{"formula": "sapphire (Al2O3)", "case": "oxygen-yttrium pair (O_i–Y_Al), charge +1, spin 1/2, about C1 symmetry, nucleus: Al with 6 O at 1.79 to 2.09 Å, 2.71 Å from the atom with the most spin", "xc": "PBEsol on HSE06 geometries", "remark": "the isotropic part lacks core polarization", "isotropic hyperfine parameter a for ²⁷Al [MHz]": 1.99, "b(²⁷Al) = (A_∥ − A_iso)/2 [MHz]": 1.20}